Simulation summary

Q: What does PBEsol ΔSCF on HSE06 geometries give for an added F atom (bonded to 1 Si at 1.68 Å and 1 Ga at 2.12 Å with an angle of 118°; 1.0 Å into the amorphous SiO2 from the interface at the Ga face (0001) of GaN) at an O vacancy with added F (charge +1; 1.0 Å into the amorphous SiO2 from the interface at the Ga face (0001) of GaN) in a stack of SiO$_2$/GaN (polar faces) (remark: atoms' shifts narrowly missed their lab check; one small model of the interface)?
A: The core-level F 1s binding energy (from the valence band maximum of GaN, calibrated to one measured line) is 685.83 eV.

Q: What does HSE06 ΔSCF on r2SCAN+rVV10 geometries give for an F atom (bonded to C; F-C 1.33 Å; one of 6 alike) of intact adsorbed octafluorocyclobutane on bare (0001)-oriented β-Si$_3$N$_4$ surface (surface concentration Γ = 0.67 nm⁻²) (remark: its lab check passed, but had no case like this; the surface is metastable, as it has a lower form; at best metastable, as a reacted form is lower; less sure, as electrons probably drifted into a level that the hole pulls down)?
A: The core-level F 1s binding energy (from the vacuum level of the adsorbate-free surface, calibrated to one measured line) is 694.67 eV.

Q: What does PBEsol ΔSCF on HSE06 geometries give for an added F atom (bonded to 1 Al at 1.92 Å and 1 Ge at 2.02 Å with an angle of 126°; 0.4 Å into the amorphous Al2O3 from the interface) at a Ge dangling bond (backed by three Ge) with added F (charge 0; 0.1 Å into the amorphous Al2O3 from the interface) in a stack of Al2O3 on Ge(001) (remark: atoms' shifts narrowly missed their lab check; one small model of the interface; includes a wider rearrangement of the stack)?
A: The core-level F 1s binding energy (from the valence band maximum of Ge, calibrated to one measured line) is 684.42 eV.

Q: What does r2SCAN ΔSCF on r2SCAN+rVV10 geometries give for a surface F atom (bonded to Al, and to Ga of the adsorbate; 0.1 Å below the adsorbate-free surface's top heavy atom; one of 2 alike) beside reacted GaMe3 (split into C2H6Ga (on Al and F) and CH3 (on Al)) on AlN (0001) face with adsorbed fluorine (F/top-layer Al atomic ratio = 0.75) (surface concentration Γ = 1.00 nm⁻²) (remark: its lab check passed, but had no case like this; the slab has an unscreened polarization field; the slab's own field lowers the top's lines by roughly 0.55 eV against the substrate's; other products may be lower)?
A: The core-level F 1s binding energy (from the vacuum level of the adsorbate-free surface, calibrated to one measured line) is 692.20 eV.

Task: estimate the r2SCAN ΔSCF on r2SCAN+rVV10 geometries result for an F atom (bonded to Si, and to Mo of the surface) of intact adsorbed SiF2 on uncovered (110) face of molybdenum (surface concentration Γ = 0.89 nm⁻²) (remark: its lab check passed, but had no case like this).
Answer: core-level F 1s binding energy (from the Fermi level, calibrated to one measured line) 685.29 eV

Task: estimate the HSE06 ΔSCF on r2SCAN+rVV10 geometries result for a surface F atom (bonded to Hf, and to Ta of the adsorbate; 2.0 Å below the adsorbate-free surface's top heavy atom) beside intact adsorbed TaCl5 on F/a-HfO$_2$ at 6.7 F atoms nm⁻² (surface concentration Γ = 0.84 nm⁻²) (remark: its lab check passed, but had no case like this; one small patch, and a learned potential made the glass; the surface is metastable, as it has a lower form).
Answer: core-level F 1s binding energy (from the vacuum level of the adsorbate-free surface, calibrated to one measured line) 691.96 eV

Q: What does HSE06 ΔSCF on r2SCAN+rVV10 geometries give for an F atom (bonded to Si of the surface; one of 2 alike) of reacted SF6 (split into F3S (on Ge), F (on Ge) and 2 × F (on Si)) on pristine Si$_{0.5}$Ge$_{0.5}$(100) with buckled dimers in a p(2×2) arrangement (surface concentration Γ = 0.82 nm⁻²) (remark: its lab check passed, but had no case like this; one random arrangement of the alloy; other products may be lower)?
A: The core-level F 1s binding energy (from the vacuum level of the adsorbate-free surface, calibrated to one measured line) is 690.17 eV.

Q: What does PBEsol ΔSCF on r2SCAN+rVV10 geometries give for an F atom (bonded to 2 Ga of the surface) of reacted HF (split into F (on Ga) and H (on O)) on bare (010)-oriented β-Ga$_2$O$_3$ surface (surface concentration Γ = 0.73 nm⁻²) (remark: its lab check passed, but had no case like this; the surface is metastable, as it has a lower form; other products may be lower)?
A: The core-level F 1s binding energy (from the vacuum level of the adsorbate-free surface, calibrated to one measured line) is 691.34 eV.

Task: estimate the HSE06 ΔSCF result for an added F atom (bonded to 1 C at 1.42 Å; 0.5 Å into the amorphous SiO2 from the interface at the C face (000-1) of 4H-SiC) at a C dangling bond (backed by three Si) with added F (charge 0; 0.2 Å into the 4H-SiC from the interface at the C face (000-1) of 4H-SiC) in a stack of SiO$_2$ on polar 4H-SiC surfaces (remark: atoms' shifts narrowly missed their lab check; one small model of the interface).
Answer: core-level F 1s binding energy (from the valence band maximum of 4H-SiC, calibrated to one measured line) 684.18 eV

Task: estimate the HSE06 ΔSCF on r2SCAN+rVV10 geometries result for an F atom (in F3Si; bonded to Si; one of 2 alike) of reacted SiF4 (split into F3Si (on O and Ti) and F (on Ti)) on clean (101)-oriented anatase-type TiO$_2$ surface (surface concentration Γ = 0.86 nm⁻²) (remark: its lab check passed, but had no case like this; other products may be lower).
Answer: core-level F 1s binding energy (from the vacuum level of the adsorbate-free surface, calibrated to one measured line) 692.52 eV

Q: What does PBEsol ΔSCF on r2SCAN+rVV10 geometries give for an F atom (bonded to C; one of 3 alike) of intact adsorbed hexafluorobutadiene on uncovered (110) face of tungsten (surface concentration Γ = 0.88 nm⁻²) (remark: its lab check passed, but had no case like this; at best metastable, as a reacted form is lower)?
A: The core-level F 1s binding energy (from the Fermi level, calibrated to one measured line) is 685.93 eV.